DFT results

Compound	Symmetry	Theory	Electronic DOS in a window of about ±0.2 eV centered on the Fermi energy [states/eV per atom]
Ta2Ti2CN	P-3m1	vdW-DF3-opt1	0.702